Simulation summary

Within DFT-PBEsol, HfZr3O8 in P-4m2 (+3.6% shear strain between [110] and [001]) is found to have an average electron effective mass of 0.82 m0.

the tantalum niobium vanadium oxide TaNbV2O10 in No. 6 was studied in DFT-PBEsol, where its average electron effective mass equals 0.81 m0.

Within DFT-PBEsol, MgCd2ZnS4 in Pm is found to have an average electron effective mass of 0.17 m0.

InAl3P2As2 in Pmm2 (+0.8% uniaxial strain along [100]) was studied in DFT-PBE, where its average electron effective mass equals 0.31 m0.

Within WC, the lanthanum niobium oxide LaNbO4 in No. 115 is found to have an average electron effective mass of 0.64 m0.

the indium aluminum oxide InAlO3 in No. 155 (on the lattice of InGaO3) was studied in DFT-PBE, where its average electron effective mass equals 0.24 m0.

Within DFT-r2SCAN, wurtzite CdS in P63mc is found to have an average electron effective mass of 0.16 m0. Experimentally, it has an electron mass of 0.2 m_e (0 K).

the sodium mercury antimonide Na4HgSb2 in No. 166 was studied in DFT-r2SCAN (remark: doubtful), where its average electron effective mass equals 0.20 m0.

Within DFT (LDA), Ge8 S3 Se4 Te1 in No. 6 (+3% shear strain between [001] and [010]) is found to have an average electron effective mass of 0.23 m0.

Within LAK, Cd5Mg3S7Se in R3m is found to have an average electron effective mass of 0.24 m0.

Sc2O2Se in I4/mmm was studied in DFT-PBE, where its average electron effective mass equals 2.94 m0.

Within DFT-PBE, the hafnium zirconium oxide HfZr4O10 in No. 166 (at 20 GPa) is found to have an average electron effective mass of 0.78 m0.

Within PBE+U, the barium titanium tin oxide Ba2TiSnO6 in No. 123 (at 4 GPa) is found to have an average electron effective mass of 0.40 m0.

RbAu3Se2 in P-3m1 (+2.4% biaxial strain in the (0001) plane) was studied in GLLB-SC, where its average electron effective mass equals 0.37 m0.

Within DFT (LDA), the gallium aluminum nitride Ga2AlN3 in No. 156 is found to have an average electron effective mass of 0.22 m0.

Li1 Na1 Nb1 O6 Ta1 in No. 146 (+0.75% biaxial strain in the (0001) plane) was studied in vdW-DF-cx, where its average electron effective mass equals 1.02 m0.

Within DFT-PBE, baddeleyite (ZrO2) is found to have an average electron effective mass of 1.43 m0.

Within DFT-r2SCAN, a two-dimensional crystal of S1 Se3 Zr2 (remark: doubtful) is found to have an average electron effective mass of 1.01 m0.

Ge3 N8 Zr3 in No. 5 was studied in DFT-r2SCAN, where its average electron effective mass equals 0.70 m0.

GaAlO3 in Cm (+2.4% shear strain between [001] and [010]) was studied in DFT (LDA), where its average electron effective mass equals 0.30 m0.

the barium yttrium indium selenide Ba2YInSe5 in No. 36 (+1.5% biaxial strain in the (001) plane) was studied in DFT-PBEsol, where its average electron effective mass equals 0.20 m0.

Within DFT (LDA), the copper aluminum fluoride CuAlF4 in No. 65 is found to have an average electron effective mass of 0.60 m0.

Within r2SCAN+D3(BJ), the indium aluminum arsenide In6AlAs7 in No. 8 is found to have an average electron effective mass of 0.03 m0.

As2 S6 Sn1 Tl2 in No. 147 (+2.4% biaxial strain in the (0001) plane, other dimensions held) was studied in GLLB-SC, where its average electron effective mass equals 0.43 m0.